DFT results

compound & system & method & participation of the named motion in the band [%] \\
\hline
α-cristobalite SiO2(101) with 4.9 single silanols per nm² & band of the bend of OH bonded to Si (mixed with the Si-O stretch of OH bonded to Si; motion of the slab's own bonds; 2 modes per cell) at the reacting site before the step O-H* + SiMe3(OEt) → O-SiMe2(OEt)* + CH4, 1.6 nm² cell & r2SCAN+rVV10 & 59 \\